First-principles data

scalar-relativistic LDA run on two-atom system of uncharged Nb and Pt in free space, lowest state found, referenced to the free atoms (remark: not checked against measurements; lacks spin-orbit coupling, which matters here) finished: pair potential V(r) at r = 1.8 Å = -2.882 eV, pair potential V(r) at r = 2 Å = -5.869 eV
scalar-relativistic PBE0 run on an isolated pair of neutral K and Pd atoms, lowest electronic state found, relative to the separate atoms (remark: not checked against measurements) finished: pair potential V(r) at r = 0.6 Å = 897.5 eV, pair potential V(r) at r = 0.7 Å = 530.6 eV, pair potential V(r) at r = 0.8 Å = 310.2 eV, pair potential V(r) at r = 0.9 Å = 186.5 eV, pair potential V(r) at r = 1 Å = 115.8 eV, pair potential V(r) at r = 1.1 Å = 73.62 eV
scalar-relativistic ωB97M-V run on an isolated pair of neutral Ga and Br atoms, lowest electronic state found, relative to the separate atoms (remark: not checked against measurements) finished: pair potential V(r) at r = 0.25 Å = 10987.3 eV, pair potential V(r) at r = 0.3 Å = 7163.8 eV, pair potential V(r) at r = 0.35 Å = 4749.1 eV, pair potential V(r) at r = 0.4 Å = 3302.7 eV, pair potential V(r) at r = 0.45 Å = 2372.1 eV, pair potential V(r) at r = 0.5 Å = 1725.7 eV
scalar-relativistic Hartree-Fock run on two-atom system of uncharged Lu and Tl in free space, lowest state found, referenced to the free atoms (remark: not checked against measurements) finished: pair potential V(r) at r = 1 Å = 322.0 eV, pair potential V(r) at r = 1.1 Å = 206.1 eV
scalar-relativistic MP2 run on an isolated pair of neutral H and Cd atoms, lowest electronic state found, relative to the separate atoms (remark: not checked against measurements) finished: pair potential V(r) at r = 0.05 Å = 9011.7 eV, pair potential V(r) at r = 0.07 Å = 5628.8 eV, pair potential V(r) at r = 0.1 Å = 3274.5 eV, pair potential V(r) at r = 0.125 Å = 2262.2 eV, pair potential V(r) at r = 0.15 Å = 1643.7 eV, pair potential V(r) at r = 0.2 Å = 971.8 eV
scalar-relativistic LDA run on two-atom system of uncharged In and Ta in free space, lowest state found, referenced to the free atoms (remark: not checked against measurements; lacks spin-orbit coupling, which matters here) finished: pair potential V(r) at r = 1.1 Å = 169.4 eV, pair potential V(r) at r = 1.2 Å = 110.4 eV, pair potential V(r) at r = 1.3 Å = 72.33 eV, pair potential V(r) at r = 1.4 Å = 47.50 eV, pair potential V(r) at r = 1.5 Å = 31.19 eV, pair potential V(r) at r = 1.6 Å = 20.33 eV
scalar-relativistic LDA run on an isolated pair of neutral Mo and Cs atoms, lowest electronic state found, relative to the separate atoms (remark: not checked against measurements) finished: pair potential V(r) at r = 0.35 Å = 8703.8 eV, pair potential V(r) at r = 0.4 Å = 5992.6 eV, pair potential V(r) at r = 0.45 Å = 4318.0 eV, pair potential V(r) at r = 0.5 Å = 3208.6 eV, pair potential V(r) at r = 0.6 Å = 1835.0 eV, pair potential V(r) at r = 0.7 Å = 1062.9 eV
scalar-relativistic MP2 run on two-atom system of uncharged Ne and In in free space, lowest state found, referenced to the free atoms (remark: not checked against measurements) finished: pair potential V(r) at r = 1.1 Å = 56.14 eV, pair potential V(r) at r = 1.2 Å = 35.46 eV, pair potential V(r) at r = 1.3 Å = 22.54 eV, pair potential V(r) at r = 1.4 Å = 14.49 eV, pair potential V(r) at r = 1.5 Å = 9.461 eV, pair potential V(r) at r = 1.6 Å = 6.280 eV
scalar-relativistic CCSD(T) run on an isolated pair of neutral Tc and Hf atoms, lowest electronic state found, relative to the separate atoms (remark: not checked against measurements; lacks spin-orbit coupling, which matters here; less sure, as one determinant describes the pair poorly) finished: pair potential V(r) at r = 1.4 Å = 22.33 eV, pair potential V(r) at r = 1.5 Å = 10.77 eV, pair potential V(r) at r = 1.6 Å = 3.944 eV, pair potential V(r) at r = 1.8 Å = -1.941 eV, pair potential V(r) at r = 2 Å = -3.263 eV
scalar-relativistic r²SCAN run on two-atom system of uncharged Ru and Sb in free space, lowest state found, referenced to the free atoms (remark: not checked against measurements) finished: pair potential V(r) at r = 0.35 Å = 8660.2 eV, pair potential V(r) at r = 0.4 Å = 5959.3 eV, pair potential V(r) at r = 0.45 Å = 4292.5 eV, pair potential V(r) at r = 0.5 Å = 3192.0 eV, pair potential V(r) at r = 0.6 Å = 1826.7 eV, pair potential V(r) at r = 0.7 Å = 1047.8 eV
scalar-relativistic ωB97M-V run on two-atom system of uncharged B and La in free space, lowest state found, referenced to the free atoms (remark: not checked against measurements) finished: pair potential V(r) at r = 0.45 Å = 805.4 eV, pair potential V(r) at r = 0.5 Å = 600.8 eV, pair potential V(r) at r = 0.6 Å = 345.7 eV, pair potential V(r) at r = 0.7 Å = 209.7 eV, pair potential V(r) at r = 0.8 Å = 133.0 eV, pair potential V(r) at r = 0.9 Å = 85.81 eV
scalar-relativistic MP2 run on two-atom system of uncharged Ne and Sr in free space, lowest state found, referenced to the free atoms (remark: not checked against measurements) finished: pair potential V(r) at r = 1.8 Å = 3.294 eV, pair potential V(r) at r = 2 Å = 1.570 eV, pair potential V(r) at r = 2.2 Å = 0.821 eV, pair potential V(r) at r = 2.4 Å = 0.488 eV, pair potential V(r) at r = 2.6 Å = 0.325 eV, pair potential V(r) at r = 2.8 Å = 0.229 eV
scalar-relativistic r²SCAN run on two-atom system of uncharged Ne and Br in free space, lowest state found, referenced to the free atoms (remark: not checked against measurements) finished: pair potential V(r) at r = 0.45 Å = 972.6 eV, pair potential V(r) at r = 0.5 Å = 724.5 eV, pair potential V(r) at r = 0.6 Å = 425.2 eV, pair potential V(r) at r = 0.7 Å = 252.4 eV, pair potential V(r) at r = 0.8 Å = 149.3 eV, pair potential V(r) at r = 0.9 Å = 90.12 eV
scalar-relativistic LDA run on isolated neutral Re–Re atom pair, lowest state found, referenced to the free atoms (remark: not checked against measurements) finished: pair potential V(r) at r = 1 Å = 272.1 eV
scalar-relativistic PBE0 run on an isolated pair of neutral Zn and La atoms, lowest electronic state found, relative to the separate atoms (remark: not checked against measurements) finished: pair potential V(r) at r = 0.3 Å = 9982.1 eV, pair potential V(r) at r = 0.35 Å = 6732.7 eV, pair potential V(r) at r = 0.4 Å = 4684.9 eV, pair potential V(r) at r = 0.45 Å = 3277.7 eV, pair potential V(r) at r = 0.5 Å = 2354.9 eV, pair potential V(r) at r = 0.6 Å = 1309.8 eV
scalar-relativistic r²SCAN run on two-atom system of uncharged Ti and Rh in free space, lowest state found, referenced to the free atoms (remark: not checked against measurements) finished: pair potential V(r) at r = 0.25 Å = 10177.3 eV, pair potential V(r) at r = 0.3 Å = 6737.0 eV, pair potential V(r) at r = 0.35 Å = 4509.0 eV, pair potential V(r) at r = 0.4 Å = 3146.7 eV, pair potential V(r) at r = 0.45 Å = 2264.0 eV, pair potential V(r) at r = 0.5 Å = 1666.8 eV